Simulation summary

Within PBEsol, neutral copper on the indium site in hexagonal CuIn (space group P6₃/mmc) (24-atom simulation cell, Cu-rich chemical potentials) (remark: doubtful) is found to have a defect formation energy of 0.50 eV. Within PET-MAD-S 1.6 (machine-learned potential), a neutral rubidium monovacancy (14-fold site) in monoclinic Rb₃As₂ (space group C2/c) (30-atom simulation cell, As-rich chemical potentials) is found to have a defect formation energy of 0.22 eV. A neutral germanium monovacancy in tetragonal Ni₅GeSi (space group P4/mmm) (pure-element reservoirs, 28-atom supercell) was studied in HSE06 (remark: doubtful: it includes the strain energy of another functional's geometry), where its defect formation energy equals 4.22 eV. Within vdW-DF3-opt2, neutral hafnium on the niobium site in trigonal HfNbTe₄ (space group P3̄m1) (pure-element reservoirs, 24-atom supercell) is found to have a defect formation energy of -1.14 eV.